Relaxed structures from a DFT study of a regular Si-O bond near the interface of SiO2 on Si(001)

They can include metastable forms and reference structures, such as a clean host or a free molecule. Learned potentials proposed many of the starting structures, and made any amorphous part.

A reaction's end (FH7O86Si166), relaxed in r2SCAN:
260
Lattice="12.1738 0 0 0 12.1738 0 -0.3008 0.1299 29.8115" pbc="T T T"
O 0.964 8.326 -0.001
O 5.975 6.066 0.101
Si 9.361 11.25 0.117
O 3.816 1.393 0.209
Si 2.46 8.949 0.395
Si 2.266 0.925 0.535
O 10.419 10.085 0.475
Si 4.487 5.55 0.638
Si 11.726 7.676 0.629
Si 7.116 10.567 0.629
Si 5.294 1.929 0.694
Si 11.911 3.909 0.726
Si 7.465 6.609 0.666
Si 9.564 3.282 0.891
O 9.886 0.297 1.026
Si 2.325 10.983 1.675
Si 3.52 7.342 1.818
Si 6.117 0.084 1.92
Si 1.118 2.435 1.943
Si 7.207 8.586 1.925
Si 10.909 9.431 1.921
Si 8.416 4.963 2.035
Si 12.102 5.868 1.979
Si 4.823 3.738 2.073
Si 9.665 1.397 2.222
Si 4.174 11.565 3.142
Si 5.327 8.012 3.234
Si 0.515 10.422 3.159
Si 2.918 3.143 3.313
Si 1.765 6.645 3.254
Si 9.039 9.097 3.327
Si 7.804 0.694 3.433
Si 11.585 1.788 3.449
Si 6.644 4.287 3.411
Si 10.249 5.558 3.384
Si 1.124 8.554 4.538
Si 3.543 1.223 4.56
Si 5.992 6.185 4.638
Si 4.752 9.808 4.623
Si 10.876 3.683 4.692
Si 2.362 4.922 4.719
Si 8.44 10.966 4.667
Si 12.124 12.113 4.721
Si 7.203 2.486 4.789
Si 9.651 7.348 4.756
Si 1.777 0.614 6.017
Si 5.327 1.841 6.019
Si 0.518 4.313 6.045
Si 4.199 5.536 6.033
Si 11.519 7.979 6.015
Si 2.928 9.163 5.968
Si 6.592 10.375 6.008
Si 10.257 11.563 6.046
Si 9.063 3.077 6.077
Si 7.799 6.742 6.055
Si 9.661 1.235 7.399
Si 1.137 2.46 7.366
Si 4.772 3.686 7.376
Si 8.425 4.909 7.408
Si 12.094 6.143 7.388
Si 3.562 7.361 7.373
Si 7.202 8.567 7.405
Si 10.876 9.763 7.417
Si 2.354 10.971 7.382
Si 5.98 12.202 7.376
Si 7.811 0.647 8.737
Si 11.487 1.864 8.743
Si 2.951 3.091 8.733
Si 10.263 5.53 8.746
Si 1.745 6.736 8.742
Si 4.168 11.582 8.748
Si 6.596 4.279 8.753
Si 5.385 7.945 8.761
Si 9.038 9.154 8.77
Si 0.525 10.402 8.759
Si -0.083 0.062 10.12
Si 3.555 1.262 10.086
Si 7.215 2.469 10.118
Si 10.888 3.7 10.104
Si 2.361 4.91 10.106
Si 5.985 6.1 10.125
Si 9.627 7.313 10.133
Si 1.116 8.554 10.094
Si 4.785 9.771 10.111
Si 8.429 11.006 10.101
Si 2.947 9.148 11.434
Si 1.739 0.689 11.476
Si 5.37 1.864 11.457
Si 9.051 3.109 11.462
Si 0.557 4.287 11.47
Si 4.164 5.504 11.505
Si 7.806 6.688 11.511
Si 11.467 7.929 11.458
Si 6.608 10.398 11.463
Si 10.248 11.637 11.461
Si 2.342 10.987 12.743
Si 5.987 0.055 12.819
Si 9.672 1.313 12.828
Si -0.052 6.104 12.813
Si 3.545 7.357 12.838
Si 7.185 8.555 12.804
Si 10.819 9.77 12.767
Si 1.168 2.502 12.902
Si 4.763 3.659 12.863
Si 8.431 4.867 12.914
Si 0.504 10.366 14.046
Si 8.992 9.191 14.145
Si 4.136 11.57 14.128
Si 7.815 0.751 14.15
Si 11.478 1.934 14.231
Si 10.344 5.481 14.195
Si 1.75 6.697 14.216
Si 5.366 7.993 14.185
Si 3.002 3.055 14.325
Si 6.552 4.237 14.264
Si 8.36 11.077 15.441
Si -0.1 12.171 15.4
Si 5.971 6.167 15.499
Si 9.719 7.361 15.45
Si 1.139 8.59 15.466
Si 3.58 1.119 15.619
Si 4.771 9.813 15.566
Si 7.108 2.397 15.716
Si 10.899 3.717 15.699
Si 2.428 4.939 15.658
Si 7.935 6.564 16.685
Si 11.362 8.465 16.721
Si 10.291 11.427 16.698
Si 1.764 0.147 16.795
Si 2.832 9.404 16.848
Si 6.441 10.95 16.794
Si 8.827 3.512 16.894
Si 5.518 1.069 17.002
Si 0.58 4.49 17.037
Si 4.28 5.59 17.013
O 8.266 5.039 17.181
O 10.755 9.916 17.179
O 2.275 10.859 17.356
O 0.216 5.971 17.622
H 4.752 4.365 17.726
O 7.84 7.637 17.91
H 10.075 12.249 17.918
O 1.235 0.902 18.135
O 3.049 8.446 18.174
O 6.894 10.172 18.183
O 1.062 3.514 18.271
O 9.034 2.92 18.413
O 11.637 8.022 18.37
Si 4.127 7.31 18.647
O 10.58 4.938 18.769
Si 7.013 8.682 18.817
O 5.517 8.094 18.939
H 11.136 8.631 18.935
Si 1.568 2.189 19.046
Si 11.456 6.314 19.012
Si 4.591 1.368 19.208
O 3.185 2.225 19.263
Si 9.607 3.937 19.556
F 10.192 7.015 19.819
O 4.303 12.032 19.776
O 3.736 6.699 20.125
O 5.642 2.113 20.195
O 0.386 6.224 20.196
O 7.791 8.797 20.22
O 8.413 4.673 20.34
O 0.747 1.988 20.431
O 10.532 3.168 20.595
H 2.164 10.958 20.62
O 6.089 5.718 20.791
H 2.479 7.767 21.02
Si 3.493 11.384 21.05
O 8.039 1.418 21.075
O 8.703 11.09 21.138
O 10.652 0.701 21.229
Si 11.516 2.086 21.226
Si 4.723 6.341 21.391
Si 6.595 2.009 21.501
Si 7.318 4.924 21.48
Si 8.139 9.635 21.557
Si 9.122 0.369 21.678
Si 0.596 6.843 21.668
O 1.811 7.909 21.701
O 4.302 10.125 21.666
O 6.801 3.506 22.079
O 3.374 0.354 22.192
O 11.465 7.635 22.162
O 5.062 7.691 22.198
O 4.022 5.228 22.326
O 6.78 9.742 22.411
O 9.274 8.966 22.462
O 5.893 1.074 22.638
O 0.836 5.573 22.645
Si 5.26 9.241 22.608
O 11.802 2.595 22.735
O 7.839 5.826 22.723
Si 4.363 1.131 23.203
O 3.927 2.68 23.169
O 10.025 4.563 23.204
Si 10.45 8.21 23.246
O 8.998 0.482 23.291
Si 3.906 4.224 23.592
Si 8.992 5.634 23.845
Si 11.025 3.473 23.854
O 9.768 7.021 24.122
Si 1.101 5.254 24.195
O 4.959 9.415 24.199
O 2.503 4.487 24.337
O 11.277 9.172 24.258
O 11.281 0.209 24.478
Si 9.831 0.91 24.6
O 4.252 0.44 24.671
O 10.084 2.499 24.735
O 5.083 4.502 24.678
O -0.055 4.256 24.754
O 1.119 6.636 25.022
O 1.691 11.987 24.955
O 4.811 7.038 25.133
O 8.396 5.092 25.241
Si 5.432 8.496 25.453
O 7.06 8.496 25.599
Si 0.219 12.149 25.614
Si 3.087 12.266 25.745
O 9.046 0.445 25.909
Si 4.968 5.607 25.86
Si 11.18 9.38 25.866
O 9.588 9.428 26.138
O -0.235 10.75 26.333
Si 1.12 7.36 26.465
O 2.264 8.507 26.476
O 0.317 1.318 26.558
O 11.87 8.125 26.647
Si 8.063 9.259 26.628
O 2.915 1.383 26.72
Si 7.77 5.064 26.723
O 6.305 5.744 26.745
O 3.311 10.992 26.71
O 3.707 5.233 26.78
O 7.441 10.744 26.829
O 4.817 8.959 26.883
O 7.471 3.544 27.174
Si 3.318 9.467 27.239
Si 8.261 12.091 27.193
Si 1.565 1.922 27.446
O 1.762 3.541 27.608
O 1.402 6.198 27.58
O 8.753 5.867 27.739
O 7.25 1.029 27.767
Si 2.492 4.996 27.807
O 8.144 8.454 28.026
Si 7.281 2.516 28.398
O 9.315 11.735 28.367
Si 8.737 7.137 28.78
O 3.004 9.377 28.828
O 1.276 1.207 28.875
H -0.161 4.279 29.129
O 5.889 2.628 29.238
H 6.029 10.485 29.196
O 8.557 2.788 29.347
O 3.158 5.146 29.28
O 10.264 7.422 29.317

A reaction's end (FH7O86Si166), relaxed in r2SCAN:
260
Lattice="12.1738 0 0 0 12.1738 0 -0.3008 0.1299 29.8115" pbc="T T T"
O 0.974 8.325 -0.002
O 5.978 6.068 0.1
Si 9.368 11.25 0.106
O 3.816 1.385 0.214
Si 2.47 8.949 0.4
Si 2.265 0.922 0.537
O 10.425 10.087 0.474
Si 4.489 5.55 0.637
Si 11.736 7.676 0.629
Si 7.123 10.566 0.625
Si 5.294 1.917 0.703
Si 11.914 3.908 0.728
Si 7.466 6.617 0.667
Si 9.566 3.282 0.89
O 9.887 0.302 1.012
Si 2.329 10.98 1.679
Si 3.525 7.34 1.822
Si 6.12 0.076 1.925
Si 1.121 2.433 1.946
Si 7.21 8.589 1.928
Si 10.914 9.431 1.919
Si 8.42 4.965 2.031
Si 12.109 5.867 1.981
Si 4.827 3.735 2.07
Si 9.668 1.393 2.217
Si 4.179 11.559 3.146
Si 5.332 8.01 3.239
Si 0.52 10.417 3.162
Si 2.923 3.14 3.314
Si 1.771 6.641 3.258
Si 9.046 9.093 3.328
Si 7.811 0.689 3.433
Si 11.588 1.783 3.448
Si 6.65 4.285 3.409
Si 10.253 5.555 3.383
Si 1.129 8.55 4.542
Si 3.55 1.22 4.561
Si 5.998 6.18 4.641
Si 4.756 9.803 4.629
Si 10.881 3.68 4.692
Si 2.369 4.918 4.722
Si 8.447 10.961 4.668
Si -0.043 12.11 4.721
Si 7.21 2.482 4.787
Si 9.657 7.344 4.758
Si 1.784 0.61 6.018
Si 5.336 1.836 6.02
Si 0.525 4.307 6.047
Si 4.206 5.531 6.039
Si 11.526 7.972 6.019
Si 2.934 9.157 5.973
Si 6.599 10.37 6.011
Si 10.265 11.558 6.046
Si 9.069 3.074 6.078
Si 7.805 6.737 6.059
Si 9.672 1.23 7.398
Si 1.146 2.456 7.369
Si 4.78 3.678 7.382
Si 8.432 4.905 7.413
Si -0.07 6.137 7.392
Si 3.57 7.355 7.379
Si 7.208 8.561 7.41
Si 10.882 9.757 7.418
Si 2.361 10.967 7.382
Si 5.989 12.196 7.379
Si 7.825 0.641 8.735
Si 11.497 1.859 8.744
Si 2.959 3.08 8.741
Si 10.272 5.524 8.75
Si 1.755 6.728 8.749
Si 4.175 11.575 8.749
Si 6.603 4.274 8.759
Si 5.391 7.942 8.769
Si 9.045 9.147 8.773
Si 0.533 10.396 8.758
Si -0.073 0.055 10.119
Si 3.564 1.248 10.094
Si 7.234 2.461 10.116
Si 10.899 3.694 10.107
Si 2.374 4.901 10.114
Si 5.989 6.096 10.134
Si 9.638 7.307 10.136
Si 1.125 8.551 10.095
Si 4.788 9.769 10.12
Si 8.436 11 10.103
Si 2.949 9.141 11.445
Si 1.747 0.664 11.484
Si 5.393 1.848 11.452
Si 9.064 3.104 11.468
Si 0.567 4.279 11.475
Si 4.172 5.497 11.523
Si 7.816 6.682 11.511
Si 11.479 7.929 11.459
Si 6.613 10.4 11.468
Si 10.259 11.63 11.459
Si 9.68 1.3 12.827
Si -0.034 6.105 12.812
Si 7.189 8.552 12.795
Si 10.832 9.77 12.771
Si 2.335 10.966 12.772
Si 5.998 12.227 12.837
Si 1.186 2.486 12.896
Si 4.807 3.64 12.856
Si 8.445 4.866 12.92
Si 3.535 7.351 12.856
Si 8.992 9.203 14.129
Si 0.499 10.332 14.091
Si 4.141 11.556 14.14
Si 7.832 0.751 14.172
Si 11.496 1.906 14.219
Si 10.356 5.51 14.189
Si 5.374 7.984 14.174
Si 3.047 3.016 14.293
Si 6.581 4.227 14.285
Si 1.739 6.697 14.25
Si 9.711 7.395 15.442
Si -0.099 12.157 15.426
Si 5.972 6.164 15.494
Si 8.369 11.068 15.452
Si 3.591 1.106 15.635
Si 10.924 3.716 15.646
Si 2.504 4.897 15.609
Si 1.061 8.551 15.554
Si 4.771 9.787 15.562
Si 7.156 2.399 15.761
Si 7.931 6.596 16.664
Si 10.284 11.438 16.733
Si 1.775 0.112 16.817
Si 2.828 9.36 16.837
Si 6.437 10.934 16.792
Si 8.894 3.566 16.906
Si 0.681 4.337 16.937
Si 11.256 8.459 16.864
Si 5.539 1.058 17.007
Si 4.303 5.583 17.023
O 8.295 5.076 17.152
O 10.743 9.951 17.262
O 2.318 10.829 17.337
O 0.384 5.798 17.607
H 4.791 4.352 17.718
H 10.045 0.14 17.911
O 7.829 7.636 17.917
O 1.258 0.788 18.205
O 1.04 3.376 18.211
O 3.05 8.423 18.174
O 6.875 10.169 18.191
O 9.254 3.128 18.445
O 11.377 7.878 18.415
Si 4.123 7.298 18.674
Si 7.008 8.682 18.83
Si 11.728 6.356 18.87
O 10.374 5.51 19.028
O 5.515 8.087 18.979
Si 1.584 2.111 19.057
Si 4.612 1.366 19.208
O 3.197 2.203 19.243
H 11.841 9.093 19.504
Si 9.674 4.175 19.621
O 4.34 12.037 19.803
O 3.711 6.65 20.111
O 5.622 2.157 20.198
O 0.45 6.385 20.189
O 7.829 8.817 20.212
F 0.069 9.646 20.157
O 0.79 1.995 20.463
O 10.775 3.446 20.514
O 8.395 4.653 20.453
H 2.143 11.029 20.582
O 6.052 5.716 20.818
Si 3.473 11.413 21.05
O 10.587 0.89 21.13
O 8.001 1.474 21.063
O 8.718 11.148 21.126
Si 11.537 2.211 21.193
Si 4.672 6.358 21.391
H 1.643 8.804 21.438
Si 6.557 2.035 21.514
Si 7.256 4.932 21.543
Si 8.118 9.703 21.537
Si 9.11 0.447 21.641
Si 0.54 6.925 21.712
O 4.202 10.122 21.692
O 1.734 7.986 21.939
O 6.738 3.515 22.14
O 11.263 7.542 22.07
O 3.347 0.378 22.197
O 5.055 7.71 22.18
O 6.716 9.829 22.32
O 3.99 5.254 22.354
O 9.195 9.029 22.514
O 5.871 1.066 22.628
O 0.83 5.638 22.64
Si 5.227 9.261 22.584
O 11.771 2.652 22.732
O 7.766 5.845 22.782
Si 4.348 1.139 23.207
O 3.923 2.689 23.176
O 9.971 4.587 23.213
Si 10.373 8.211 23.227
O 9.023 0.544 23.258
Si 3.886 4.232 23.601
Si 10.995 3.516 23.861
Si 8.942 5.65 23.876
O 9.701 7.047 24.143
Si 1.093 5.284 24.189
O 11.294 9.127 24.205
O 4.976 9.426 24.186
O 2.466 4.47 24.327
O 11.293 0.24 24.453
Si 9.842 0.937 24.585
O 4.253 0.444 24.675
O -0.091 4.319 24.746
O 5.055 4.508 24.695
O 10.088 2.525 24.755
O 1.699 11.998 24.945
O 1.149 6.654 25.026
O 4.807 7.049 25.13
O 8.377 5.088 25.272
Si 5.434 8.505 25.442
O 7.061 8.492 25.59
Si 0.222 12.157 25.592
Si 3.088 12.273 25.748
Si 11.184 9.37 25.815
O 9.057 0.441 25.885
Si 4.95 5.622 25.867
O 9.591 9.43 26.077
O -0.236 10.742 26.276
Si 1.12 7.368 26.473
O 2.262 8.515 26.499
O 0.316 1.312 26.558
O 11.864 8.129 26.624
Si 8.077 9.258 26.603
O 2.913 1.391 26.721
O 3.303 11.001 26.717
Si 7.744 5.066 26.75
O 3.679 5.258 26.777
O 6.283 5.752 26.762
O 7.457 10.743 26.812
O 4.821 8.975 26.872
O 7.443 3.545 27.189
Si 3.324 9.476 27.247
Si 8.277 12.088 27.177
Si 1.56 1.923 27.448
O 1.753 3.544 27.61
O 1.38 6.203 27.59
O 7.267 1.025 27.756
Si 2.475 5.004 27.812
O 8.738 5.859 27.762
O 8.18 8.46 28.004
Si 7.282 2.504 28.404
O 9.328 11.728 28.353
Si 8.743 7.145 28.783
O 3.023 9.383 28.838
O 1.276 1.207 28.877
H -0.158 4.277 29.131
O 5.892 2.602 29.245
H 6.034 10.48 29.194
O 8.562 2.785 29.345
O 3.154 5.15 29.28
O 10.272 7.418 29.319

A reaction's end (FH7O86Si166), relaxed in r2SCAN:
260
Lattice="12.1738 0 0 0 12.1738 0 -0.3008 0.1299 29.8115" pbc="T T T"
O 0.971 8.334 0.003
O 5.981 6.072 0.11
Si 9.358 11.258 0.112
O 3.823 1.399 0.208
Si 2.468 8.952 0.403
Si 2.273 0.934 0.538
O 10.421 10.099 0.476
Si 4.492 5.557 0.645
Si 11.729 7.688 0.631
Si 7.117 10.568 0.632
Si 5.302 1.937 0.691
Si 11.915 3.914 0.731
Si 7.467 6.614 0.686
Si 9.567 3.291 0.894
O 9.878 0.312 1.014
Si 2.332 10.988 1.676
Si 3.523 7.345 1.827
Si 6.121 0.089 1.92
Si 1.122 2.439 1.949
Si 7.209 8.591 1.936
Si 10.912 9.442 1.921
Si 8.419 4.964 2.045
Si 12.104 5.875 1.979
Si 4.828 3.74 2.075
Si 9.666 1.402 2.22
Si 4.181 11.566 3.144
Si 5.33 8.012 3.244
Si 0.522 10.423 3.16
Si 2.924 3.143 3.317
Si 1.767 6.644 3.258
Si 9.045 9.098 3.331
Si 7.809 0.693 3.435
Si 11.588 1.786 3.448
Si 6.647 4.284 3.418
Si 10.255 5.558 3.389
Si 1.127 8.553 4.54
Si 3.549 1.222 4.563
Si 5.996 6.181 4.646
Si 4.755 9.809 4.628
Si 10.881 3.681 4.695
Si 2.366 4.92 4.723
Si 8.445 10.965 4.67
Si -0.044 12.112 4.721
Si 7.207 2.482 4.794
Si 9.656 7.347 4.76
Si 1.782 0.61 6.018
Si 5.333 1.833 6.024
Si 0.524 4.306 6.049
Si 4.203 5.529 6.041
Si 11.526 7.974 6.019
Si 2.932 9.158 5.971
Si 6.598 10.37 6.012
Si 10.265 11.558 6.046
Si 9.069 3.073 6.08
Si 7.805 6.738 6.061
Si 9.672 1.229 7.399
Si 1.144 2.454 7.37
Si 4.776 3.675 7.384
Si 8.431 4.903 7.415
Si -0.072 6.137 7.391
Si 3.567 7.354 7.378
Si 7.206 8.561 7.411
Si 10.881 9.757 7.419
Si 2.357 10.965 7.381
Si 5.986 12.193 7.382
Si 7.824 0.636 8.734
Si 11.497 1.854 8.746
Si 2.956 3.075 8.743
Si 10.272 5.521 8.75
Si 1.753 6.725 8.749
Si 4.171 11.571 8.749
Si 6.601 4.27 8.759
Si 5.388 7.937 8.767
Si 9.045 9.145 8.774
Si 0.531 10.392 8.76
Si -0.075 0.049 10.121
Si 3.558 1.241 10.096
Si 7.232 2.454 10.114
Si 10.898 3.69 10.107
Si 2.369 4.897 10.113
Si 5.985 6.09 10.132
Si 9.637 7.303 10.136
Si 1.122 8.546 10.096
Si 4.781 9.762 10.117
Si 8.437 10.996 10.104
Si 5.39 1.841 11.447
Si 2.946 9.133 11.448
Si 1.744 0.654 11.49
Si 9.063 3.096 11.464
Si 0.566 4.272 11.477
Si 4.165 5.492 11.52
Si 7.814 6.674 11.507
Si 11.478 7.921 11.462
Si 6.607 10.391 11.457
Si 10.26 11.622 11.463
Si 9.685 1.296 12.828
Si 4.8 3.634 12.848
Si -0.036 6.096 12.816
Si 7.182 8.544 12.784
Si 10.83 9.759 12.776
Si 2.327 10.951 12.779
Si 5.992 12.214 12.825
Si 1.182 2.477 12.899
Si 8.445 4.856 12.914
Si 3.527 7.342 12.86
Si 8.98 9.188 14.119
Si 0.495 10.311 14.105
Si 4.139 11.544 14.136
Si 7.827 0.736 14.152
Si 11.496 1.903 14.231
Si 10.352 5.497 14.188
Si 5.373 7.973 14.168
Si 3.048 3.004 14.291
Si 6.576 4.218 14.271
Si 1.733 6.689 14.259
Si 9.704 7.385 15.43
Si 8.371 11.059 15.436
Si -0.103 12.144 15.432
Si 5.983 6.157 15.487
Si 3.588 1.092 15.633
Si 2.504 4.883 15.608
Si 1.04 8.528 15.58
Si 4.772 9.773 15.558
Si 7.142 2.38 15.729
Si 10.928 3.718 15.661
Si 7.943 6.561 16.667
Si 10.279 11.418 16.735
Si 1.775 0.093 16.817
Si 2.827 9.341 16.829
Si 6.442 10.928 16.775
Si 8.877 3.52 16.879
Si 11.224 8.43 16.891
Si 5.539 1.045 16.999
Si 0.693 4.338 16.959
Si 4.316 5.562 17.008
O 8.265 5.028 17.144
O 10.723 9.932 17.267
O 2.324 10.811 17.334
O 0.47 5.8 17.649
H 4.808 4.344 17.721
H 10.03 0.122 17.909
O 7.852 7.594 17.942
O 1.27 0.757 18.215
O 1.045 3.343 18.209
O 3.076 8.41 18.171
O 6.91 10.161 18.175
O 9.187 3 18.403
O 11.244 7.775 18.388
Si 4.16 7.289 18.641
O 10.413 5.277 18.831
Si 11.662 6.291 18.847
Si 7.029 8.679 18.803
O 5.54 8.091 18.976
Si 1.594 2.086 19.058
Si 4.616 1.339 19.204
O 3.207 2.186 19.243
Si 9.658 4.05 19.558
O 4.333 12.013 19.799
O 3.751 6.675 20.112
O 5.637 2.122 20.191
O 0.288 6.306 20.226
O 7.875 8.815 20.201
O 8.382 4.521 20.402
H 8.942 7.596 20.357
O 0.806 1.959 20.468
O 10.751 3.353 20.485
H 2.136 11.001 20.581
F 9.526 6.93 20.69
O 6.113 5.731 20.775
H 2.506 7.735 20.97
Si 3.464 11.387 21.047
O 8.021 1.508 21.106
O 8.674 11.181 21.086
O 10.61 0.837 21.16
Si 11.552 2.168 21.196
Si 4.74 6.338 21.38
Si 6.553 2.037 21.521
Si 7.294 4.903 21.51
Si 8.133 9.737 21.544
Si 9.113 0.451 21.654
Si 0.572 6.957 21.673
O 1.856 7.932 21.656
O 4.221 10.104 21.677
O 6.697 3.526 22.132
O 3.346 0.354 22.195
O 5.077 7.694 22.181
O 11.515 7.85 22.166
O 4.042 5.222 22.309
O 6.727 9.806 22.308
O 9.246 9.105 22.501
O 5.86 1.073 22.638
Si 5.234 9.25 22.582
O 11.789 2.639 22.724
O 0.758 5.681 22.655
O 7.792 5.817 22.751
Si 4.331 1.133 23.207
O 3.887 2.68 23.183
O 10.002 4.585 23.194
Si 10.437 8.311 23.243
O 9.026 0.495 23.271
Si 3.887 4.232 23.582
Si 8.986 5.673 23.832
Si 11.01 3.506 23.85
O 9.765 7.069 24.047
Si 1.071 5.311 24.186
O 4.99 9.423 24.181
O 2.472 4.537 24.286
O 11.24 9.239 24.304
O 11.291 0.233 24.488
Si 9.838 0.926 24.593
O 4.236 0.441 24.676
O 10.08 2.518 24.728
O -0.075 4.3 24.745
O 5.052 4.504 24.681
O 1.109 6.671 25.044
O 1.684 11.985 24.99
O 4.816 7.049 25.116
O 8.426 5.155 25.254
Si 5.439 8.504 25.444
O 7.066 8.504 25.609
Si 0.212 12.172 25.64
Si 3.084 12.277 25.766
O 9.04 0.446 25.891
Si 4.957 5.62 25.852
Si 11.163 9.416 25.913
O 9.576 9.437 26.199
O -0.261 10.79 26.38
Si 1.115 7.391 26.488
O 2.261 8.536 26.487
O 0.314 1.352 26.567
O 2.913 1.405 26.727
Si 7.772 5.093 26.724
O 6.297 5.751 26.734
O 11.868 8.159 26.675
Si 8.044 9.274 26.659
O 3.324 11.013 26.74
O 3.689 5.267 26.771
O 7.424 10.763 26.834
O 4.818 8.969 26.87
O 7.484 3.569 27.169
Si 8.257 12.105 27.185
Si 3.327 9.482 27.251
Si 1.565 1.948 27.455
O 1.761 3.567 27.612
O 1.398 6.227 27.6
O 7.257 1.055 27.753
Si 2.488 5.022 27.813
O 8.74 5.896 27.753
O 8.106 8.472 28.06
Si 7.288 2.538 28.392
O 9.309 11.743 28.36
Si 8.728 7.158 28.801
O 3.023 9.375 28.84
O 1.279 1.226 28.881
H -0.159 4.28 29.132
O 5.896 2.641 29.235
H 6.024 10.482 29.203
O 8.563 2.806 29.344
O 3.167 5.16 29.279
O 10.261 7.445 29.319
